Computed values

clean Mo(110) surface, surface Mo atom (bonded to 10 Mo, and to 2 C of the adsorbate; 0.2 Å above the adsorbate-free surface's top heavy atom; one of 2 alike) beside intact adsorbed tricarbonyl(1,3-cyclohexadiene)ruthenium, coverage = 0.89/nm2 by r2SCAN on r2SCAN+rVV10 geometries → ground-state partial charge on Mo from Bader analysis 0.47 e, Bader charge on Mo in the core-hole state, including the charge of the hole 0.01 e